First-principles data

B-terminated MgB2(0001) with a Pt(111) overlayer by r2SCAN+rVV10 → interface distance d_int 1.93 Å
rock salt-type TaN(110) with a Ta(110) overlayer by r2SCAN+rVV10 → interface distance d_int 1.61 Å
La(001) on BAs(110) (zinc blende structure) by r2SCAN+rVV10 → interface distance d_int 2.10 Å
ZrSiO4(101) with an Al(001) overlayer by r2SCAN+rVV10 → interface distance d_int 2.00 Å
CdF2(110) with a Cr(110) overlayer by r2SCAN+rVV10 → interface distance d_int 1.39 Å
Ir(111) on BaO(001) (rock salt structure) by r2SCAN+rVV10 → interface distance d_int 2.32 Å
Cu(111) on GaN(11−20) (wurtzite structure) by r2SCAN+rVV10 → interface distance d_int 1.98 Å
Li2SiO3(100) with a Zn(0001) overlayer by r2SCAN+rVV10 → interface distance d_int 2.45 Å